First-principles data

Sn3SiGe3C3 (space group Cm, no. 8) / GGA-PBEsol (remark: doubtful: the cell and its end members may not have kept one structure) / alloy formation enthalpy from the Cm parent compounds Sn3Si4C3 and Sn3Ge4C3: 57.13 meV atom⁻¹